DFT results

compound  space group  method  remark  electron effective mass [m_e]
Mg5Se2Te3  C2/m  r²SCAN  doubtful  0.26
fluoroperovskite CsCaF3  -  PBE  -  0.45